DFT results

We ran PBEsol on ordered HgSe0.5Te0.5 in R3m, No. 160 and found that its G_VRH is 13.80 GPa, its Young's modulus E in the Hill approximation is 37.61 GPa, its C11 is 68.74 GPa, its C12 is 36.34 GPa, its C13 is 31.73 GPa and its C33 is 74.22 GPa.

We ran PET-MAD-S 1.6+D3(BJ) (machine-learned potential) on epsilon-InSe in P-6m2, No. 187 and found that its G_VRH is 15.46 GPa, its Young's modulus E in the Hill approximation is 39.40 GPa, its ΔE relative to P63/mmc is 2.74 meV per atom and its ν_H is 0.275.

We ran PET-OMAD-S (machine-learned potential) on CdInPS in R3m, No. 160 and found that its G_VRH is 24.74 GPa, its Young's modulus E in the Hill approximation is 65.32 GPa, its C11 is 100.2 GPa, its C12 is 42.35 GPa, its C13 is 37.76 GPa and its C33 is 107.9 GPa.

When LaRhH6 in R-3m is calculated with MACE-MPA-0 (machine-learned potential), the G_VRH is 34.85 GPa, the Young's modulus E in the Hill approximation is 89.52 GPa, the C11 is 136.1 GPa, the C12 is 43.19 GPa, the C13 is 37.94 GPa and the C33 is 114.6 GPa.

When TaRuFeTl in F-43m is calculated with MACE-MPA-0 (machine-learned potential), the G_VRH is 68.83 GPa, the Young's modulus E in the Hill approximation is 185.1 GPa, the C11 is 260.1 GPa, the C12 is 168.2 GPa, the C44 is 90.25 GPa and the ν_H is 0.345.

When Zn6SSe2Te3 in Aem2 is calculated with Stillinger-Weber (force field), the G_VRH is 32.45 GPa, the Young's modulus E in the Hill approximation is 85.70 GPa, the highest phonon frequency at q = 0 for the cell used in the calculation is 408.3 1/cm, the energy relative to the Pmm2 ordering is -0.750 meV per atom, the ν_H is 0.321 and the aggregate compressional wave velocity V_P is 4.812 km s⁻¹.

We ran r2SCAN+rVV10 on SbI3 in C2/m and found that its G_VRH is 7.47 GPa, its Young's modulus E in the Hill approximation is 18.78 GPa and its ν_H is 0.257.

When MgTiCl6 in R-3 is calculated with PBEsol, the G_VRH is 20.72 GPa, the Young's modulus E in the Hill approximation is 48.94 GPa, the C11 is 46.59 GPa, the C12 is 5.00 GPa and the C13 is 17.67 GPa.

We ran Stillinger-Weber (force field) on Hg2Cd3Se3Te2 in Cm, No. 8 and found that its G_VRH is 21.70 GPa, its Young's modulus E in the Hill approximation is 56.59 GPa, its ν_H is 0.304, its aggregate compressional wave velocity V_P is 3.371 km s⁻¹, its transverse elastic wave velocity in the polycrystal is 1.790 km s⁻¹ and its Debye characteristic temperature from elastic data is 191.3 K.

We ran bond-order (force field) on Cd2SeTe in P-4m2 and found that its G_VRH is 18.79 GPa, its Young's modulus E in the Hill approximation is 49.28 GPa, its ΔE relative to Pmn21 is -0.330 meV per atom, its ν_H is 0.311, its aggregate compressional wave velocity V_P is 3.426 km s⁻¹ and its transverse elastic wave velocity in the polycrystal is 1.792 km s⁻¹.

We ran optB86b-vdW on VAs in I41md, No. 109 and found that its G_VRH is 90.34 GPa, its Young's modulus E in the Hill approximation is 227.0 GPa, its C11 is 254.3 GPa, its C12 is 142.3 GPa, its C13 is 102.1 GPa and its C33 is 212.5 GPa.

When Pt2Ni3Pb4 in P3m1, No. 156 (keeping the Pt2Ni3Sn4 lattice) is calculated with MACE-MPA-0 (machine-learned potential), the G_VRH is 42.28 GPa, the Young's modulus E in the Hill approximation is 116.2 GPa, the C11 is 204.2 GPa, the C12 is 147.9 GPa, the C13 is 114.3 GPa and the C33 is 225.5 GPa.

When SrRhO6Br in P312 is calculated with SevenNet-0+D3(BJ) (machine-learned potential), the G_VRH is 32.65 GPa, the Young's modulus E in the Hill approximation is 86.16 GPa, the C11 is 161.6 GPa, the C12 is 87.59 GPa, the C13 is 48.88 GPa and the C33 is 83.64 GPa.

When ScHfYTi5 in Amm2, No. 38 is calculated with MACE-MPA-0 (machine-learned potential), the G_VRH is 34.29 GPa, the Young's modulus E in the Hill approximation is 91.10 GPa, the ν_H is 0.329, the aggregate compressional wave velocity V_P is 4.836 km s⁻¹, the transverse elastic wave velocity in the polycrystal is 2.444 km s⁻¹ and the Debye characteristic temperature from elastic data is 300.8 K.

We ran MACE-MPA-0 (machine-learned potential) on ZrRuCoAl in F-43m, No. 216 and found that its G_VRH is 94.92 GPa, its Young's modulus E in the Hill approximation is 242.7 GPa, its C11 is 299.0 GPa, its C12 is 124.1 GPa, its C44 is 100.2 GPa and its ν_H is 0.278.

We ran r2SCAN on IrAuS4 in P2/m, No. 10 and found that its G_VRH is 49.73 GPa, its Young's modulus E in the Hill approximation is 120.3 GPa, its ν_H is 0.210, its aggregate compressional wave velocity V_P is 4.231 km s⁻¹ and its transverse elastic wave velocity in the polycrystal is 2.565 km s⁻¹.

When TaNi in Pm-3m, No. 221 is calculated with EAM (force field) (remark: doubtful: the cell is unstable against strain in DFT), the G_VRH is 34.93 GPa, the Young's modulus E in the Hill approximation is 97.55 GPa, the C11 is 162.5 GPa, the C12 is 154.3 GPa, the C44 is 97.63 GPa and the ν_H is 0.397.

When Sc3PtAu2 in P4/mmm (on the lattice of Sc3PtNi2) is calculated with MACE-MPA-0 (machine-learned potential), the G_VRH is 51.67 GPa, the Young's modulus E in the Hill approximation is 144.0 GPa, the C11 is 260.4 GPa, the C12 is 209.4 GPa, the C13 is 207.4 GPa and the C33 is 264.4 GPa.

We ran Stillinger-Weber (force field) on Cd5Zn2Se2Te5 in R3m, No. 160 and found that its G_VRH is 22.51 GPa, its Young's modulus E in the Hill approximation is 58.57 GPa, its C11 is 82.13 GPa, its C12 is 34.84 GPa, its C13 is 30.95 GPa and its C33 is 83.84 GPa.

We ran PET-OMat-S (machine-learned potential) on Ti3Ru4Ni2Al3 in P3m1, No. 156 and found that its G_VRH is 92.11 GPa, its Young's modulus E in the Hill approximation is 238.4 GPa, its energy difference ΔE with respect to the P-3m1 arrangement having 67% dissimilar-atom pairs is 3.551 meV per atom, its ν_H is 0.294, its aggregate compressional wave velocity V_P is 6.459 km s⁻¹ and its transverse elastic wave velocity in the polycrystal is 3.489 km s⁻¹.

When Ni2CuSn in Amm2, No. 38 is calculated with SevenNet-0 (machine-learned potential), the G_VRH is 34.95 GPa, the Young's modulus E in the Hill approximation is 97.41 GPa, the ν_H is 0.394, the aggregate compressional wave velocity V_P is 4.619 km s⁻¹, the transverse elastic wave velocity in the polycrystal is 1.936 km s⁻¹ and the Debye characteristic temperature from elastic data is 274.9 K.

We ran PET-MAD-S 1.6 (machine-learned potential) on Zr5N4 in R-3m, No. 166 and found that its G_VRH is 92.55 GPa, its Young's modulus E in the Hill approximation is 233.5 GPa, its C11 is 310.1 GPa, its C12 is 88.03 GPa, its C13 is 99.30 GPa and its C33 is 275.3 GPa.

We ran MACE-MPA-0 (machine-learned potential) on Sc2AsS in R-3m, No. 166 and found that its G_VRH is 61.32 GPa, its Young's modulus E in the Hill approximation is 148.2 GPa, its C11 is 162.4 GPa, its C12 is 42.66 GPa, its C13 is 52.28 GPa and its C33 is 142.5 GPa.

When Co5Mo3 in P4/mmm is calculated with EAM (force field) (remark: not the ground state; doubtful: it relaxed to a cell whose proportions differ from the given one's by over 8%), the G_VRH is 64.55 GPa, the Young's modulus E in the Hill approximation is 172.1 GPa, the C11 is 220.5 GPa, the C12 is 153.9 GPa, the C13 is 148.6 GPa and the C33 is 204.6 GPa.